Calculated properties

| Crystal | Symmetry | Functional | Shear modulus of elasticity [GPa] | Elastic modulus (E) [GPa] |
|---|---|---|---|---|
| Ge2 Mg1 Ni1 O6 | #146 | r2SCAN+U | 107 | 273 |
| Au1 B4 C16 N16 Zn1 | #12 | r2SCAN+rVV10 | 7 | 19 |
| Mg24 Mn1 Te32 Zn7 | #215 | r2SCAN+rVV10 | 15 | 40 |
| MnPt4Cu3 | R-3m | r2SCAN | 78 | 207 |
| Y4SbS2 | Cmcm | r2SCAN | 42 | 107 |
| In3 O7 V1 | #63 | r2SCAN | 69 | 182 |
| Gd12 O28 P1 Ta3 | #12 | r2SCAN | 81 | 205 |
| Ir1 O5 Sr2 | #62 | r2SCAN+rVV10 | 59 | 150 |
| Na1 Se3 Sn2 | #71 | r2SCAN+rVV10 | 25 | 64 |
| Ca1 Cu1 Si2 | #11 | r2SCAN | 58 | 143 |
| Ge8 Mg1 Mn3 O4 S24 Sr8 | #82 | r2SCAN | 20 | 53 |
| Cr3Ir5 | Amm2 | r2SCAN | 162 | 402 |
| TaRuP | Pnma | r2SCAN+rVV10 | 131 | 342 |
| Dy2BiFeO7 | Imma | r2SCAN+U | 91 | 233 |
| Ag1 Mg1 Y1 | #189 | r2SCAN | 21 | 56 |
| 1T-SiTe2 | - | r2SCAN+D4 | 11 | 30 |
| Ag5 Ca3 | #189 | r2SCAN | 20 | 52 |
| Te1 Zr5 | #12 | r2SCAN | 29 | 79 |
| Ca1 Mn1 O6 Si2 | #15 | r2SCAN | 58 | 147 |
| Ca3Pd2Zn3 | Cmcm | r2SCAN | 20 | 53 |
| Cr1 F40 In8 Mg7 | #2 | r2SCAN | 38 | 99 |
| AgCdF6 | P-1 | r2SCAN+rVV10 | 15 | 41 |
| Nd3Ru2Ga3 | Cmcm | r2SCAN | 33 | 88 |
| O7 Si2 Sr2 Zn1 | #113 | r2SCAN+rVV10 | 48 | 124 |